Simulation summary

Na3BSe3 (space group C2/c); DFT (r2SCAN); E_form: -0.97 eV atom⁻¹
HfZrO₄ (hafnium zirconate) (space group Pmmn); DFT (r2SCAN) (remark: doubtful: it includes the strain energy of another functional's geometry); E_form: -3.82 eV atom⁻¹
hafnium tin nitride Hf₃Sn₃N₈ (space group R3̄m); PET-OMat-S (machine-learned potential); E_form: -0.76 eV atom⁻¹
HfZrVTiO8 (space group Cmm2); rSCAN (remark: doubtful: it includes the strain energy of another functional's geometry); E_form: -3.37 eV atom⁻¹
Sb4SeTe5 (space group C2/m), sheet, 1 layer; rev-vdW-DF2; E_form: -0.09 eV atom⁻¹
Na₃AsSe₄ (space group P4̄2₁c); DFT-PBEsol; E_form: -0.68 eV atom⁻¹
epsilon-FeSi-type nickel monosilicide; DFT-PBE (remark: doubtful: it includes the strain energy of another functional's geometry); E_form: -0.40 eV atom⁻¹ [experimental value: NiSi (Pnma): formation enthalpy = -20.5 kcal/mol (298 K)]
Ba2Pd4Bi3As (space group I4mm); DFT (r2SCAN); E_form: -0.62 eV atom⁻¹
intermetallic BaAu₂ (space group P6/mmm); PET-OMat-S (machine-learned potential); E_form: -0.76 eV atom⁻¹
GeO₂ (germanium(IV) oxide) (space group P6₃/mmc); DFT-PBE; E_form: -1.42 eV atom⁻¹ [experimental value: GeO2 (phase not stated): formation enthalpy = -580 kJ/mol (298 K)]
calcium tin selenide CaSn₃Se₄ (space group Pm3̄m); MACE-MPA-0+D3(BJ) (machine-learned potential); E_form: -0.90 eV atom⁻¹
indium aluminum gallium oxide In₄Al₃GaO₁₂ (space group R3); DFT-PBE; E_form: -2.06 eV atom⁻¹
SnPbGe₂Si₂₀ (space group P1); DFT (r2SCAN) (remark: doubtful: it includes the strain energy of another functional's geometry); E_form: 0.10 eV atom⁻¹
As3P (space group Cm); rSCAN (remark: doubtful: it includes the strain energy of another functional's geometry); E_form: 0.06 eV atom⁻¹
FeB-type titanium monosilicide; PET-OMat-S (machine-learned potential); E_form: -0.77 eV atom⁻¹ [experimental value: formation enthalpy = -164.6 kJ/mol (298 K)]
SiGe7 (space group P-43m); r2SCAN+rVV10 (remark: doubtful: it includes the strain energy of another functional's geometry); E_form: 0.02 eV atom⁻¹